one NH3 molecule on free-standing monolayer h-BN with a triangular nine-atom hole (six B and three N) whose 9 rim atoms each carry one H, in its physisorption well
functional: HSE06-D3(BJ) on r2SCAN+rVV10 geometries
theoretical E_g at Γ (96-atom periodic sheet): 5.26 eV